First-principles data

* free-standing (101) slab of tetragonal (P42/nmc) ZrO2 with 3 cation layers, indexed on a 3.6 × 3.6 × 5.2 Å cell, with 4 × (O replaced by 2 F) on each face per 45 Å² cell: HSE06 on r2SCAN+rVV10 geometries (remark: not checked against measurements; it may have no barrier to the lower form; only metastable; the k-mesh can miss a band edge) average bulk-based EA of the two surfaces 5.49 eV
* hexagonal Os (osmium) (space group P63/mmc), O at a vacancy trap site, O next to 3 Os: r2SCAN q_Bader(O) -0.85 e, Bader atomic volume of oxygen 8.6 Å^3
* SiMe3(NMe2) adsorbed on amorphous InGaZnO4 with 6.9 OH per nm², coverage 0.86 per nm², intact: r2SCAN+rVV10 (remark: not checked against measurements; one small patch, and a learned potential made the glass; the surface is metastable, as it has a lower form) E_ads (negative for stable adsorption) -1.02 eV
* amorphous MoO3 with 4.1 OH per nm² (a model of molybdenum's native oxide), reaction [C2H3O2]* + Ru(tmm)(CO)3 → [C2H3O2]Ru(tmm)(CO)2* + CO (Ru(tmm)(CO)3 = tricarbonyl(trimethylenemethane)ruthenium) at a full inhibitor layer of acetic acid (bound by AcOH + OH* → C2H3O2* + H2O; 4.1 per nm²), 1.46 nm² cell: rev-vdW-DF2//r2SCAN+rVV10 (remark: not checked against measurements; a structure isn't fully relaxed; one patch of a glass that a learned potential made; the reference layer relaxed to a lower form) energy of the adsorbed products relative to the separated reactants 0.82 eV, reaction energy including product desorption, relative to the separated reactants 1.00 eV
* substitutional P at a lattice site 2.3 Å below the stepped Mo(321) surface: RPBE on rescaled rev-vdW-DF2 geometries (remark: the same calculation in rev-vdW-DF2 missed its lab check on pure metals) P-on-Mo defect formation energy E_f (chemical potentials: gas-phase PH3 − 3/2 H2 for P, elemental solid for Mo) 0.33 eV, energy of the impurity at this site relative to the same kind of site 4.0 Å deep (negative means more stable here) -0.08 eV
* the gas-phase ion-pair formation e⁻ + FeH2(CO) → FeH(CO)⁺ + H⁻ + e⁻: CCSD(T)//ωB97X-D3(BJ) (remark: not checked against measurements; a ground state's spin is unsure) thermochemical reaction threshold ΔE(0 K) 8.92 eV
* m-hafnia, complex formed by La on the Hf site and interstitial H (La_Hf–H_i), net spin 0 μB at charge 0 and 1 μB at charge -1: r2SCAN (remark: one charge is never the lowest (negative U); one charge would lose its carrier to a band; the host also self-traps holes; such energies were too low in their lab check) vertical optical emission energy, defect to valence band, charge -1 before capture 3.92 eV
* sinoite (disilicon dinitride oxide), Ti on the Si site (TiSi), in its lowest form at each charge: DD-r2SCAN (remark: not checked against measurements) minimum principal component of the elastic dipole tensor for q = 0 (positive = expansive) 4.6 eV, middle principal value of the elastic dipole tensor Pij at q = 0 (positive = expands the crystal) 9.0 eV, largest eigenvalue of the defect force-dipole tensor at charge 0 (positive when the defect expands the lattice) 10.6 eV
* adatom of oxygen on the CoSi(100) surface terminated by a mixed cobalt–silicon layer, 1.3 O atoms/nm², most stable site: rev-vdW-DF2 O height above the topmost atoms of the clean surface 1.01 Å, O–Si NN distance 1.75 Å, O–Co NN distance 1.98 Å, Bader net atomic charge Q(O) -1.46 e
* Si3Ge (P-4m2) with C on 0.694% of the Si sites (2.5×10²⁰ cm⁻³), ordered alloy, periodic array of neutral dopants, site beside 4 Si, at the undoped r2SCAN lattice, site symmetry -42m, no spin-orbit coupling: r2SCAN (remark: not checked against measurements; another form is close in energy, and other methods may prefer it) valence-band shift ΔEv relative to the undoped crystal, aligned at the host cores -0.001 eV, band-unfolding weight of the VBM state 98 %, C character at the top of the valence band 0.4 %, CBM shift upon doping, with host-core alignment -0.009 eV, remaining spectral weight at the bottom of the conduction band 99 %, projection of the CBM state onto C 0.0 %
* Cu2Al3 (space group P-3m1), Cu on Al's site paired with one Al vacancy: RPBE (remark: the same calculation in r2SCAN missed its lab check on diffusion in compounds; its lowest form is Cu vacancy plus 2 × Cu on Al's site; a lower path may exist) in-plane migration energy Em (⊥ c) 1.00 eV, Q⊥c (formation plus migration), stoichiometric crystal at 300 °C 1.16 eV, basal-plane migration barrier relative to the lowest metastable state on the path 0.60 eV, ETS for migration within the ab plane, with the unreconstructed defect as the energy zero 0.70 eV, migration energy Em (∥ c) 1.02 eV, Q∥c (formation plus migration), stoichiometric crystal at 300 °C 1.19 eV
* B_Ni defect 0.7 Å beneath the Si-terminated (111) surface of NiSi2: r2SCAN+rVV10 on rescaled rev-vdW-DF2 geometries (remark: the same calculation in rev-vdW-DF2 missed its lab check on pure metals) E_sub (B from BH3(g) − 3/2 H2(g), Ni to FM bulk Ni) 1.93 eV, energy of the impurity at this site relative to the same kind of site 3.8 Å deep (negative means more stable here) -0.64 eV
* α-cristobalite SiO2(101) with 4.9 single silanols per nm², etch step (*NH)2(*O)SiF + HF(g) + HF(g) → (*NH)(*O)SiF2···*NH2 + HF(g) (HF adding across the Si-N back bond, with a second HF as the proton's relay; NH in place of two of the site's O neighbours), 1.63 nm² cell: RPBE//r2SCAN+rVV10 (remark: not checked against measurements) initial-state coadsorption energy E_coads for both molecules (negative values indicate binding) -0.51 eV, reaction energy at infinite separation of both reactants and products 0.00 eV, ΔE (separated reactants → separated products, best site) 0.03 eV, ΔE from separated reactants to adsorbed products, prior to desorption -0.36 eV
* cyclo[CH(SiCl2)CHCHCHCH]* decomposition to adsorbed cyclopentadienyl and SiCl2* over Ni-terminated δ-Ni2Si(100) (indexed with b < a < c): RPBE//rev-vdW-DF2 forward barrier Ea,fwd, referenced to the adsorbed reactant 1.13 eV
* Al2O3, recoiling Al atom, corundum structure, bonded to 6 O, 190-atom cell at 0 K, kicked about 3° off [10-10], 37° from pointing at a bonded neighbour, on a line that passes 0.6 Å from the Al atom 2.7 Å ahead: r2SCAN molecular dynamics (remark: this method missed its lab check in oxides) minimum recoil energy to leave any persistent lattice defect 84.8 eV, displacement threshold energy Ed for creating a Frenkel pair of any atom 84.8 eV
* gaseous CH3C(O)CHC(CH3)N: ωB97M-V//ωB97X-D3(BJ) (remark: not checked against measurements) electron affinity E(optimized neutral) − E(optimized anion) 2.22 eV
* the gas-phase reaction WI2 → WI + I: a collision-limit estimate on ωB97M-V//PBE0-D3(BJ) (remark: not checked against measurements) log₁₀ of the upper-bound high-pressure-limit rate coefficient in s⁻¹ at 200 °C -16.9, log₁₀ of the upper-bound high-pressure-limit rate coefficient in s⁻¹ at 300 °C -11.2, log₁₀ of the upper-bound high-pressure-limit rate coefficient in s⁻¹ at 400 °C -7.3
* cubic Ni3Si (trinickel silicide) (space group Pm-3m), Ni vacancy defect (VNi): r2SCAN relaxation volume in a 216-site supercell -3.4 Å^3, shortest vacancy–Ni distance 2.40 Å
* InP(100)-(2×2), ending in P dimers with one H each, etch step *In + *PH2 + HF(g) → *In-F + PH3(g) (HF turning PH2 into PH3; once the site has reacted with 1 HF), 1.39 nm² cell: HSE06-D3(BJ)//r2SCAN+rVV10 (remark: not checked against measurements) adsorption energy E_ads prior to reaction, with negative values for exothermic adsorption -0.50 eV
* wurtzite AlN co-doped with Ca (8.33% of cation sites) and Si (8.33% of cation sites), (0001) film at -1% biaxial strain, one quasi-random Al40Ca4Si4N48 cell: r2SCAN (remark: not checked against measurements) clamped static relative permittivity perpendicular to the c axis 8.24, εzz (static, z ∥ c) at constant strain 9.81
* cubic Si (silicon) (space group Fd-3m), interstitial Fe at the (111) extrinsic stacking fault, charge 0: r2SCAN (VASP) magnetic moment of Fe (on the lowest site in or beside the fault) 1.77 μB, magnetic moment of Fe far from the fault 2.02 μ_B
* SiH2I2 adsorbed on the Si-terminated NbSi2(10-12) surface: rev-vdW-DF2 (remark: an adsorbate has partly split; some starts fell apart, so it may be short-lived) d_min(I–Nb), adsorbate I to surface Nb 3.00 Å, d_min(I–Si), adsorbate I to surface Si 3.12 Å, minimum Si-Si bond length between adsorbate and surface 2.35 Å, longest I–Si bond in the adsorbed species 3.12 Å, Si–H bond length in the adsorbate 1.49 Å
* In-Ga-Zn oxide (amorphous, 1:4:1 metal atomic ratio), O atom (bonded to 3 Ga and 1 Zn; 2.77 Å from the defect) at an O vacancy holding one H (charge -1; as H on metal; the missing O was bonded to 1 In and 2 Ga; nearest metals Ga at 1.5 Å, In at 1.6 Å, Ga at 2.3 Å, Ga at 3.3 Å and Zn at 3.6 Å): r2SCAN (remark: not checked against measurements; a learned potential made the glass; metals trap two of the electrons, and in HSE06 such forms are almost never as stable as charge +1; without the cell's charged background, about 0.2 eV higher per unit of positive charge; with the core hole its sign may differ) initial-state oxygen 1s core-electron binding energy minus its mean value in the film without defects 0.42 eV, initial-state contribution to the O 1s binding energy shift, referenced to the same atom with no defect present -0.16 eV
* wurtzite Al0.67Sc0.33N doped with Zn on 12.5% of cation sites and charge-compensated by vacancies on 4.17% of the N sites, stress-free, one quasi-random Al26Sc16Zn6N46 cell, single domain: r2SCAN+rVV10 (remark: not checked against measurements) elastic tensor component C11 264 GPa, elastic tensor component C12 138 GPa, elastic tensor component C13 119 GPa, elastic tensor component C33 181 GPa, elastic tensor component C44 91 GPa
* Cl atom transfer from adsorbed AlH(CH3)2Cl to the Al-terminated RuAl(100) surface, leaving AlH(CH3)2*: harmonic transition-state theory on r2SCAN+rVV10//rev-vdW-DF2 (remark: the same calculation in rev-vdW-DF2 missed its lab check on barriers) log10 of the forward rate coefficient in s⁻¹ at 200 °C 10.8, log10 of the forward rate coefficient in s⁻¹ at 300 °C 11.2, log10 of the forward rate coefficient in s⁻¹ at 400 °C 11.4, log10 kb (s⁻¹ per site, unit coverages) at 300 °C 11.3
* the gas-phase ion-pair formation e⁻ + AsH2(SiH3) → AsH(SiH3)⁺ (rearranged) + H⁻ + e⁻: CCSD(T)//ωB97X-D3(BJ) (remark: not checked against measurements) thermochemical reaction threshold ΔE(0 K) 10.47 eV
* tetragonal Hf0.5Zr0.5O2:Lu,Ta (P42/nmc, 6.25% Lu and 6.25% Ta relative to all cations), stress-free, one quasi-random Hf14Zr14Lu2Ta2O64 cell: HSE06 (remark: not checked against measurements; the tetragonal cell is distorted, and is tetragonal only on average) calculated band gap (counting any defect levels) 5.70 eV
* the first transition state in the aqueous cleavage of the Si-Si bond of SiH2(OH)-Si(SiH3)(GeH3)2 (a cluster model of SiGe) by F⁻, 3 further explicit waters, etchant at 1 mol/L, associative path; at this point: Si-F forms: B3LYP-D4/C-PCM distance between the central Si and the leaving Si 2.347 Å, magnitude of the imaginary vibrational frequency 85 cm⁻¹, incipient Si–F bond length 2.245 Å, attack angle relative to the bond to the leaving group 81 degrees
* AlH3(N(CH3)3) adsorbed on Al/Ni-terminated NiAl(110) precovered with 12.8 Al per nm², 0.94 nm² cell: rev-vdW-DF2 minimum Al-Al bond length between adsorbate and surface 2.75 Å, d_min(H–Al), adsorbate H to surface Al 1.72 Å, Al–N bond length in the adsorbate 2.12 Å, C–N bond length in the adsorbate 1.49 Å, longest Al–H bond in the adsorbed species 1.79 Å
* gas-phase dissociative ionization e⁻ + MoCp2(OH) → MoCp2 + OH⁺ + 2 e⁻: ωB97M-V//ωB97X-D3(BJ) (remark: not checked against measurements) thermochemical reaction threshold ΔE(0 K) 16.11 eV
* gaseous MoI2, name: molybdenum diiodide: B2GP-PLYP-D3(BJ)//ωB97X-D3(BJ) (remark: not checked against measurements; probably a little low, as the bonds to iodine come out too short) vertical electron affinity (VEA) 2.10 eV, VDE (anion) 2.85 eV
* rock salt GaN with Mg on 2.08% of the cation sites and O on 2.08% of the anion sites, stress-free, one quasi-random Ga47MgN47O cell: LDA (remark: not checked against measurements) a 4.184 Å